compound, case, theory, remark, result
amorphous In-Ga-Zn oxide (In:Ga:Zn = 1:1:4), hydroxyl's H at interstitial H (charge +1), HSE06 on r2SCAN geometries, "such values missed their lab check, which had only other elements; a learned potential made the glass; most sites include a lasting rearrangement of the glass", size of the quadrupole coupling C_Q of ²H (mean over 23 sites) 0.226 MHz; size of the quadrupole coupling C_Q of ²H (lowest of 23 sites) 0.165 MHz; size of the quadrupole coupling C_Q of ²H (highest of 23 sites) 0.298 MHz; scatter (1σ) of the size of the quadrupole coupling C_Q of ²H (over 23 sites) 0.036 MHz; size of the quadrupole coupling C_Q of ²H (mean over the 4 sites where its O is bonded to 1 Ga and 2 Zn) 0.207 MHz; size of the quadrupole coupling C_Q of ²H (mean over the 6 sites where its O is bonded to 1 In and 2 Zn) 0.218 MHz
bond scission of adsorbed CF2O that gives CF2* and O* on iridium (100), -, optB88-vdW//rev-vdW-DF2, not checked against measurements, reaction energy (each species adsorbed separately) -0.25 eV